First-principles data

## Cu2ZnSiSe4 [Pmn21, orthorhombic], Cu-site Au, 1 in 8
DFT-r2SCAN results
substitution energy: 0.85 eV

## SiGe [P4122, tetragonal], Si-site P, 1 in 32
DFT-r2SCAN results
remark: doubtful
substitution energy: 0.42 eV

## Zr5P2Se4 [C2/m, monoclinic], Zr-site Pb (site 1 of 3), 1 in 15
rev-vdW-DF2 results
remark: doubtful: it includes the strain energy of another functional's geometry
substitution energy: 3.35 eV

## Ti4Ni2O [Fd-3m], Cu substituting for Ni, 1 in 8
DFT-r2SCAN results
substitution energy: 0.57 eV

## TaMoN [P4/nmm, tetragonal], Mo-site Mn, 1 in 8
MACE-MPA-0 (machine-learned potential) results
substitution energy: 0.37 eV

## In5Al3As8 [R3m, rhombohedral], As-site N (site 3 of 8), 1 in 24
DFT-r2SCAN results
substitution energy: 1.39 eV

## ZnIr2Se4 [I41/amd, tetragonal], Se-site Sb, 1 in 16
SevenNet-l3i5 (machine-learned potential) results
substitution energy: 0.33 eV

## SrSnGe [P3m1, trigonal], Sn-site Bi, 1 in 9
DFT-PBEsol results
remark: doubtful
substitution energy: 0.43 eV

## Sc2Ni9Ga [P4/mmm, tetragonal], Ni-site Zn (site 3 of 4), 1 in 36
DFT-r2SCAN results
substitution energy: -0.15 eV

## ScAu5 [P-62m, hexagonal], Au-site Cu (next to 10 Au and 2 Sc), 1 in 30
DFT-r2SCAN results
substitution energy: 0.13 eV

## HfGe2SiO8 [C2/m, monoclinic], Ge-site Sb, 1 in 4
DFT (LDA) results
remark: doubtful: it includes the strain energy of another functional's geometry
substitution energy: 2.91 eV

## HgP2 [Cm, monoclinic], P-site Te (site 2 of 2), 1 in 24
r2SCAN+D3(BJ) results
substitution energy: 1.29 eV

## Mo2V2S5Te3 [P3m1, trigonal], Te-site Sb (site 1 of 3), 1 in 9
rVV10 results
substitution energy: 0.65 eV

## Magnéli phase Ti6O11 [P-1, triclinic], O-site P (site 1 of 11), 1 in 22
SevenNet-l3i5 (machine-learned potential) results
substitution energy: 5.67 eV

## Mg3Zn2 [C2/m, monoclinic], Zn-site Cu, 1 in 12
DFT-HSE06 results
substitution energy: -0.12 eV

## Hf4SSe3Te4 [Pm, monoclinic], Hf-site Sc (site 3 of 4), 1 in 8
optB88-vdW results
remark: doubtful: it includes the strain energy of another functional's geometry
substitution energy: -0.45 eV